LiTl2AsI6 (space group R3) by r2SCAN+rVV10 => 5p-projected electron count per I site in the occupied bands 5.3, occupied I 5p band center relative to the valence band maximum -1.64 eV